Simulation summary

Calculations on GaAlBi [P-1] with r2SCAN yield a bismuth 6s band centre (filled states only, Fermi level at zero) of -10.76 eV, a bismuth 6p occupation number per atom of 3.0 and a bismuth 6p band centre (filled states only, Fermi level at zero) of -2.80 eV. With r2SCAN, we obtain for CaBe2Ge2-type PrNi2As2 an arsenic 4p band centre (filled states only, Fermi level at zero) of -4.25 eV. Calculations on Cu2MgSbSe4 [I-42m] with r2SCAN+rVV10 yield a selenium 4p band centre (filled states only, Fermi level at zero) of -3.70 eV. With r2SCAN+rVV10, we obtain for Y8GaP3Te4 [R-3m] a phosphorus 3p band centre (filled states only, Fermi level at zero) of -3.21 eV, a tellurium 5s occupation number per atom of 1.6, a tellurium 5s band centre (filled states only, Fermi level at zero) of -12.28 eV, a tellurium 5p occupation number per atom of 4.6 and a tellurium 5p band centre (filled states only, Fermi level at zero) of -3.89 eV. With r2SCAN+rVV10, we obtain for Ti4SnTe8 [F-43m] a tellurium 5s band centre (filled states only, Fermi level at zero) of -11.36 eV, a tellurium 5p occupation number per atom of 4.4 and a tellurium 5p band centre (filled states only, Fermi level at zero) of -2.91 eV. With r2SCAN+rVV10, we obtain for Fr2TlAgI6 [Fm-3m] an iodine 5p band centre (filled states only, Fermi level at zero) of -1.56 eV. With r2SCAN+rVV10, we obtain for La6SiTe5 [C2/m] a tellurium 5s band centre (filled states only, Fermi level at zero) of -12.07 eV, a tellurium 5p occupation number per atom of 4.4 and a tellurium 5p band centre (filled states only, Fermi level at zero) of -3.80 eV. With r2SCAN+rVV10, we obtain for In3Se2S2 [C2/m] a sulfur 3p band centre (filled states only, Fermi level at zero) of -4.17 eV. Calculations on SrLa2Te3 [Immm] with r2SCAN+rVV10 yield a tellurium 5p band centre (filled states only, Fermi level at zero) of -3.90 eV. With r2SCAN+rVV10, we obtain for RbNiUSe3 [Cmcm] a uranium 5f band centre (filled states only, Fermi level at zero) of -0.78 eV, a selenium 4p occupation number per atom of 4.6 and a selenium 4p band centre (filled states only, Fermi level at zero) of -3.21 eV. With r2SCAN+rVV10, we obtain for La8SiBi3Te4 [R-3m] a tellurium 5p band centre (filled states only, Fermi level at zero) of -3.74 eV. With r2SCAN+rVV10, we obtain for BaTl2Sb [P4mm] an antimony 5s band centre (filled states only, Fermi level at zero) of -8.92 eV, an antimony 5p occupation number per atom of 4.0 and an antimony 5p band centre (filled states only, Fermi level at zero) of -2.11 eV. Calculations on PtIn2Bi2Se2 [C2/m] with r2SCAN+rVV10 yield a bismuth 6s band centre (filled states only, Fermi level at zero) of -10.86 eV, a bismuth 6p occupation number per atom of 2.9, a bismuth 6p band centre (filled states only, Fermi level at zero) of -2.80 eV, a selenium 4p occupation number per atom of 4.5 and a selenium 4p band centre (filled states only, Fermi level at zero) of -3.13 eV. With r2SCAN, we obtain for Zr2Nb4C3As3 [C2/c] an arsenic 4s band centre (filled states only, Fermi level at zero) of -11.56 eV, an arsenic 4p occupation number per atom of 3.6 and an arsenic 4p band centre (filled states only, Fermi level at zero) of -3.60 eV. Calculations on Rb4LiPa3S8 [R-3m] with r2SCAN+rVV10 yield a sulfur 3p band centre (filled states only, Fermi level at zero) of -3.81 eV. With r2SCAN, we obtain for LaTc2C2 [Fddd] a carbon 2p band centre (filled states only, Fermi level at zero) of -4.32 eV.